Computed values

1. orthorhombic InIrCa (#62): r2SCAN meta-GGA real part of the dielectric constant at a wavelength of 633 nm -2.9, ε″(633 nm) 20
2. monoclinic Ga₂Mg₂BaN₄ (#8): r2SCAN meta-GGA electron density-of-states effective mass 0.25 m₀, effective density of states for electrons at T = 300 K 3.2e+18 cm^-3, energy separation to the next conduction band 0.91 eV, m_h* 2.3 m₀, valence band DOS mass 4.0 m₀, N_V (300 K) 2e+20 cm^-3
3. Au4Ga (Cmmm): r2SCAN meta-GGA density of states at the Fermi level 0.32 per eV per atom
4. Sn2GeSe3 (Immm): r2SCAN+rVV10 Sn 5s partial density of states at the Fermi level per eV per Sn atom 0.004, Sn 5p partial density of states at the Fermi level per eV per Sn atom 0.015, Ge 4s partial density of states at the Fermi level per eV per Ge atom 0.003, Ge 4p partial density of states at the Fermi level per eV per Ge atom 0.026, Se 4p partial density of states at the Fermi level per eV per Se atom 0.006